Computed values

With r²SCAN ΔSCF on r²SCAN+rVV10 geometries, we obtain for a Cl atom (bonded to 3 Mo of the surface; one of 2 alike) of reacted AlMeCl2 (split into CH3Al (on Mo) and 2 × Cl (on Mo)) on Mo(110) (clean surface) (θ = 0.89 nm⁻²) (remark: its lab check passed, but had no case like this; other products may be lower) a binding energy of the Cl 2p3/2 photoemission line (zero at the Fermi level, calibrated using one measured line) of 199.46 eV. With PBEsol, we obtain for the band of the antisymmetric N-H stretch of weakly hydrogen-bonded NH2 bonded to Al (2 modes per cell) at the reacting site before the step N-H* + N-Hf(NH2)3* → (N)2Hf(NH2)2* + NH3 (earlier: HfCl4 binds at N-H and loses Cl as HCl, then NH3 replaces the grafted group's Cl with NH2, releasing HCl (three times)) on NH<sub>2</sub>/H-terminated AlN(10-10) (one NH<sub>2</sub> on each surface Al, one H on each surface N) (cell area 0.9 nm²) (remark: another conformer than in r2SCAN+rVV10) an avg. bond length (stretching bonds) of 1.024 Å. With RPBE ΔSCF on r²SCAN+rVV10 geometries, we obtain for a C atom (bonded to 3 H and C; one of 8 alike) of intact adsorbed Hf(NEt2)4 on (2×2)-O_hcp/Ru(0001) at θ_O = 0.25 (θ = 0.57 nm⁻²) (remark: not checked against measurements; the hole is probably overscreened in this small cell; a charge-transfer final state, so the main line may lie higher) a core-level C 1s binding-energy shift (relative to C bonded to 3 H and C in gaseous Hf(NEt2)4, after adding the adsorbate-free surface's work function) of 0.20 eV. Calculations on the band of the O-H stretch of hydrogen-bonded OH bonded to Si (one mode per cell) at the reacting site before the step Ga-O-H* + HfCl4 → Ga-O-HfCl3* + HCl (earlier: GaMe3 binds at O-H and loses Me as CH4, then H2O replaces the grafted group's Me with OH, releasing CH4 (twice)) on α-cristobalite SiO<sub>2</sub>(101) surface with 4.9 single silanol groups per nm² (cell area 1.6 nm²) with PBEsol (remark: another conformer than in r2SCAN+rVV10) yield an avg. bond length (stretching bonds) of 0.996 Å. With HSE06, we obtain for Ta<sub>Hf</sub>–Sc<sub>Hf</sub> in HZO (#7) (polar orthorhombic phase, Hf and Zr in alternate (001) planes, charge +1, spin 1/2, about C1 symmetry, nucleus: Ta with 7 O at 1.92 to 2.24 Å, part of the defect, 4.35 Å from the atom with the most spin) (remark: transition-metal guests' couplings missed their lab check; the isotropic part lacks core polarization; in a test radical the isotropic part was over 25% off the all-electron value) a dipolar hyperfine coupling constant of ¹⁸¹Ta (T in A∥ = a<sub>iso</sub> + 2T) of 0.69 MHz. Calculations on the reaction Ni(iPr-amd)2* → Ni(CH<sub>3</sub>CH(CH<sub>2</sub>)NC(CH<sub>3</sub>)NCH(CH<sub>3</sub>)CH<sub>3</sub>)(iPr-amd)* + H* on Al/Ni-terminated NiAl(110) precovered with 4.9 C<sub>2</sub>H<sub>5</sub> per nm² (1.64 nm² cell, iPr-amd: N,N'-diisopropylacetamidinate) with optB88-vdW//rev-vdW-DF2 (remark: the same calculation in rev-vdW-DF2 missed its lab check on clean surfaces' barriers; the barrier may be too high, as the path starts above the reactants' lowest state; the clean surface was searched harder than the layer; it binds differently on the clean surface) yield a difference in gas-referenced transition-state energy between the covered and clean surfaces (covered − clean) of 2.24 eV. With r2SCAN, we obtain for a Zn atom (bonded to 4 O; 3.76 Å from the defect) at an O vacancy holding one H (charge +1; as H on metal; the missing O was bonded to 3 Ga; nearest metals Ga at 1.8 Å, Ga at 1.9 Å, Ga at 2.9 Å, Ga at 3.5 Å and Zn at 3.5 Å) in amorphous Ga-Zn oxide (Ga:Zn = 2:1) (remark: such values missed their lab check; a learned potential made the glass) a ⁶⁷Zn quadrupolar coupling constant C_Q of -30.6 MHz and a quadrupolar asymmetry of 0.68. Calculations on the aqueous oxidation of the Ge-Ge bond of GeH2(GeH3)-GeH3 (a cluster model of germanium) by H2O2 (1 further explicit water, etchant at 1 mol/L, one-step oxidation) with r²SCAN-D4/SMD//B3LYP-D4 (remark: this method missed its lab check) yield a relative Gibbs energy of the pre-reactive complex (25 °C, separated reactants as zero) of 29.4 kJ/mol, a TS free energy vs. isolated reactants (2 new Ge-O bonds, Ge-Ge and O-O cleaved) at 25 °C of 154.2 kJ/mol and a Gibbs energy ΔG of the post-reactive complex relative to the reactants at infinite separation (25 °C) of -321.8 kJ/mol.